Compound; Symmetry; Functional; Formation energy [eV/atom]
FeCoAl2; P4/mmm; r²SCAN; -0.35